Calculated properties

* Ge dangling bond with three Ge back-bonds in the presence of added F, near the nitrided GeO₂/Ge(001) interface, depth in Ge = 0.9 Å, relative to interface 2: TASK (remark: one site in one model; one charge is only metastable; a lower structure may be missing; the defect moves or rebonds away from this site; the same calculation in HSE06 missed its lab check) transition level above valence band of Ge (0/-1) 2.90 eV